Compound  Functional  Remark  d(Rh–H) of the new bond in the first product [angstrom]  BO_Mayer(Rh–H) of the new bond in product 1  Hirshfeld partial charge on the Rh atom of the first product [e]
RhF₆ + GeH₄ → RhHF₅ + GeH₃F (gas-phase ligand exchange)  ωB97X-D3(BJ)  a species has a lower, rearranged form  1.55  0.82  0.92